Q: What does PBEsol give for Al₂CrMnPt₄ [P4/mmm, no. 123] (at the lattice parameters of CrMnRh₄Al₂) (remark: doubtful)?
A: The E_MCA (positive: easy axis, negative: easy plane) is -0.089 meV/atom and the K_u is -1.081 MJ/m³.

Task: estimate the PBEsol result for FePt₆Zn [P4/mmm, no. 123] (remark: doubtful).
Answer: E_MCA (positive: easy axis, negative: easy plane) 0.025 meV/atom and K_u 0.280 MJ/m³

Q: What does LDA give for Au₂Cr [I4/mmm, no. 139] (+2.4% [001] uniaxial strain, lateral dimensions fixed) (remark: doubtful)?
A: The E_MCA (positive: easy axis, negative: easy plane) is 0.009 meV/atom and the K_u is 0.089 MJ/m³.

Q: What does PBEsol give for AgCo [R3̄m, no. 166] (external pressure of 6 GPa) (remark: doubtful)?
A: The E_MCA (positive: easy axis, negative: easy plane) is -0.095 meV/atom and the K_u is -1.150 MJ/m³.

Task: estimate the PBEsol result for Fe₂Ge₂Y [I4/mmm, no. 139] (+0.75% (001) biaxial strain) (remark: doubtful).
Answer: E_MCA (positive: easy axis, negative: easy plane) -0.041 meV/atom and K_u -0.425 MJ/m³

Task: estimate the PBEsol result for CoCu₃ [Cmmm, no. 65] (remark: doubtful).
Answer: E_MCA (positive: easy axis, negative: easy plane) 0.062 meV/atom and K_u 0.895 MJ/m³

Q: What does LDA give for CoFeTaTi [F4̄3m, no. 216] (-2% (001) biaxial strain) (remark: doubtful)?
A: The E_MCA (positive: easy axis, negative: easy plane) is -0.027 meV/atom, the K_u is -0.336 MJ/m³, the orbital moment of the most magnetic element is 0.031 μ_B, the elastic strain energy is 3.496 meV/atom and the mean biaxial stress (tension positive) is -1.527 GPa.

Q: What does PBEsol give for FeGaPt₂ [I4/mmm, no. 139] (+2% strain applied along the [001] axis) (remark: doubtful: differences from other cells or methods may come from unequal k-meshes, smearings or other settings)?
A: The E_MCA (positive: easy axis, negative: easy plane) is -0.612 meV/atom and the K_u is -6.996 MJ/m³.

Q: What does PBEsol give for ScMnPb [P4/nmm] (remark: doubtful)?
A: The E_MCA (positive: easy axis, negative: easy plane) is 0.970 meV/atom and the K_u is 7.887 MJ/m³.

Task: estimate the PBEsol result for Cu₂Fe₃ [P3̄m1, no. 164] (remark: doubtful).
Answer: E_MCA (positive: easy axis, negative: easy plane) -0.026 meV/atom

Q: What does PBEsol give for MnPt₃ [P4/mmm, no. 123] (remark: not the ground state; doubtful)?
A: The E_MCA (positive: easy axis, negative: easy plane) is 0.801 meV/atom and the K_u is 8.856 MJ/m³.

Q: What does LDA give for Sc2FeCo3 [R-3m] (+0.8% biaxial strain in the (0001) plane) (remark: doubtful)?
A: The E_MCA (positive: easy axis, negative: easy plane) is -0.074 meV/atom, the K_u is -0.935 MJ/m³, the orbital moment of the most magnetic element is 0.039 μ_B, the elastic strain energy is 1.494 meV/atom and the mean biaxial stress (tension positive) is 2.309 GPa.